At the SG4 level, BaSi2 (P4332) (+2.4% biaxial strain in the (001) plane) shows an energy relative to the unstrained cell of 7.986 meV/atom and a mean in-plane stress, positive in tension of 2.189 GPa.
At the r2SCAN level, InSnO₃ (No. 162) ((0001)-plane biaxial strain: -2.4%, cell clamped out of plane) shows an onset of strong absorption (10 per μm) of 3.446 eV, a reflectance at 589 nm of 13.42 %, a refractive index at 589 nm of 2.156, an extinction coefficient at 589 nm of 0.004, a refractive index at 193 nm of 1.567 and an extinction coefficient at 193 nm of 0.840.